Simulation summary

| compound | space group | case | method | remark | result |
|---|---|---|---|---|---|
| bare amorphous InGaZnO4 | - | surface Ga atom (bonded to 4 O, and to O of the adsorbate; 1.9 Å below the adsorbate-free surface's top heavy atom) beside intact adsorbed Si(OEt)4, coverage 0.86 per nm² | r2SCAN on r2SCAN+rVV10 geometries | one small patch, and a learned potential made the glass; at best metastable, as a reacted form is lower | ground-state QTAIM charge of Ga 1.91 e; q_Bader(Ga) with the core hole (hole charge included) 2.28 e |
| wurtzite GaN | P6₃mc | Si at the N position, charge -1, atom: Ga with 3 N at 1.96 Å and 1 Si at 2.19 Å, 2.2 Å from the defect | DFT (r2SCAN) | - | Ga Bader charge q (ground state) 1.08 e; change in Ga Bader charge relative to the perfect crystal -0.53 e |